tetragonal In31TcO32 (P4mm, tetragonal) by DFT-r2SCAN => net moment 0.0 μB/atom